{"compound": "diffusion of the interstitial N along the coincidence interface of RhAl(110) with O-terminated α-quartz SiO2(0001)", "system": "matched at 10:6 surface cells, rotated by 0°, SiO2 strained by 0.9% and -1.1%", "method": "PBEsol", "remark": "the same calculation in r2SCAN missed its lab check; an idealized interface; metastable, as the host can rebuild around the defect", "migration barrier E_m, [001] direction [eV]": 2.39, "migration barrier E_m, [1-10] direction [eV]": 2.28, "migration barrier along the easiest direction, referenced to bulk [eV]": 2.16, "migration barrier in the easiest direction minus the bulk's, plus the segregation energy [eV]": -1.10}
{"compound": "NiSi₂ (nickel disilicide)", "space_group": "#225", "system": "silicon vacancy (V_Si) diffusion, matrix self-diffusion", "method": "PBEsol on r2SCAN geometries", "remark": "not checked against measurements; an upper bound; activation energies built on it missed their lab check", "migration barrier in all three dimensions [eV]": 1.24}
{"compound": "diffusion of a vacant Ta site along the (10-12) twin boundary in TaN of WC type", "method": "RPBE", "remark": "not checked against measurements; the defect probably lies lower away from the boundary", "migration barrier E_m, [1-210] direction [eV]": 2.33, "migration barrier E_m, [10-1-1] direction [eV]": 2.99, "migration barrier along the easiest direction, referenced to bulk [eV]": 0.62, "migration barrier in the easiest direction minus the bulk's, plus the segregation energy [eV]": 0.16}
{"compound": "diffusion of the interstitial Cu along the Σ11 (113)[1-10] symmetric tilt grain boundary in rock-salt TiN", "method": "PBEsol", "remark": "not checked against measurements", "migration barrier E_m, [1-10] direction [eV]": 0.68}
{"compound": "ZrB2", "space_group": "P6/mmm", "system": "Ti migration by the vacancy mechanism, on Zr's site, paired with a vacancy of Zr", "method": "PBEsol on r2SCAN geometries", "remark": "not checked against measurements; activation energies built on it missed their lab check", "barrier to migration parallel to the (001) plane [eV]": 5.98, "upper-bound activation energy for migration in three dimensions [eV]": 8.42, "peak energy of the highest impurity–vacancy exchange step, measured from the most strongly bound impurity–vacancy pair [eV]": 5.47}
{"compound": "Ni₃Si (trinickel silicide)", "space_group": "#221", "system": "vacancy-mediated potassium diffusion, on the Ni sublattice, in a pair with one Ni vacancy", "method": "RPBE on r2SCAN geometries", "remark": "not checked against measurements; activation energies built on it missed their lab check", "migration barrier in all three dimensions [eV]": 2.04, "peak energy of the highest impurity–vacancy exchange step, measured from the most strongly bound impurity–vacancy pair [eV]": 2.04}
{"compound": "Ni₂Al₃ intermetallic", "space_group": "#164", "system": "vacancy-mediated rhodium diffusion, on the Ni sublattice, in a pair with one Ni vacancy", "method": "r2SCAN", "remark": "not checked against measurements; activation energies built on it missed their lab check", "barrier to migration parallel to the (001) plane [eV]": 2.75, "upper-bound activation energy for migration in three dimensions [eV]": 2.82, "peak energy of the highest impurity–vacancy exchange step, measured from the most strongly bound impurity–vacancy pair [eV]": 2.75}
{"compound": "RhAl (rhodium aluminide)", "space_group": "#221", "system": "vacancy-mediated manganese diffusion, on the Al sublattice, in a pair with one Al vacancy", "method": "RPBE on r2SCAN geometries", "remark": "not checked against measurements; activation energies built on it missed their lab check", "migration barrier in all three dimensions [eV]": 2.38, "peak energy of the highest impurity–vacancy exchange step, measured from the most strongly bound impurity–vacancy pair [eV]": 2.38}
{"compound": "TiSi2", "space_group": "Cmcm", "system": "Mn migration by the interstitial mechanism, axes a < c < b", "method": "r2SCAN", "remark": "not checked against measurements", "barrier to migration parallel to the (010) plane [eV]": 3.45, "upper-bound activation energy for migration in three dimensions [eV]": 4.16, "highest saddle-point energy along the Mn diffusion path relative to bulk Mn [eV]": 4.44}
{"compound": "tantalum aluminum carbide (Ta₂AlC)", "space_group": "#194", "system": "migration of the magnesium interstitial", "method": "r2SCAN", "remark": "not checked against measurements", "barrier to migration parallel to the (001) plane [eV]": 0.50, "upper-bound activation energy for migration in three dimensions [eV]": 8.68, "highest saddle-point energy along the Mg diffusion path relative to bulk Mg [eV]": 3.49}
{"compound": "MoSi₂ (molybdenum disilicide)", "space_group": "#139", "system": "vacancy-mediated niobium diffusion, on the Mo sublattice, in a pair with one Mo vacancy", "method": "r2SCAN", "remark": "not checked against measurements; a structure wasn't relaxed in its final electronic state; an upper bound; activation energies built on it missed their lab check", "barrier to migration parallel to the (001) plane [eV]": 6.37, "upper-bound activation energy for migration in three dimensions [eV]": 9.07, "peak energy of the highest impurity–vacancy exchange step, measured from the most strongly bound impurity–vacancy pair [eV]": 5.67}
{"compound": "NbC", "space_group": "Fm-3m", "system": "Rh migration by the interstitial mechanism", "method": "RPBE on r2SCAN geometries", "remark": "not checked against measurements; the ideal crystal is unstable in this method", "migration barrier in all three dimensions [eV]": 1.76, "highest saddle-point energy along the Rh diffusion path relative to bulk Rh [eV]": 8.51}